Simulation summary

Calculations on the reaction OH(surface) + HBr(g) → Br(surface) + H2O(g) on rearranged hydroxylated hexagonal La2O3(0001) surface with OH groups, after substitution of Br for 7.5 OH per nm² (lateral cell area of 1.20 nm²) with r2SCAN+rVV10 (remark: not checked against measurements; a rebuilt layer, which a real surface needn't reach) yield a mean differential reaction energy over the range from zero to this coverage of -0.82 eV and a mean reaction energy between 5.0 nm⁻² and this coverage of -0.59 eV.
Calculations on the reaction Br(g) → Br(surface) on Pt(111) + 1.2 Br/nm² (adsorbed on the bare surface) (lateral cell area of 0.80 nm²) with r2SCAN+rVV10 (remark: this method missed its lab check; r2SCAN+rVV10's magnetism here may be an artefact) yield a mean differential reaction energy over the range from zero to this coverage of -2.94 eV.
With HSE06//r2SCAN+rVV10, we obtain for the reaction HBr(g) → HBr(surface, split or whole) on initially bare anatase TiO2(101), after adsorbing 1.7 HBr per nm² (1.16 nm² cell) (remark: not checked against measurements) a mean differential reaction energy over the range from zero to this coverage of -0.97 eV and a mean reaction energy between 0.9 nm⁻² and this coverage of -1.10 eV.
Calculations on the reaction HCl(g) → HCl(surface, split or whole) on hydroxylated β-Ga2O3(010), with 5.8 terminal OH and 5.8 bridging OH per nm², after adsorbing 0.7 HCl per nm² (1.37 nm² cell) with RPBE//r2SCAN+rVV10 (remark: not checked against measurements) yield a mean differential reaction energy over the range from zero to this coverage of -0.73 eV.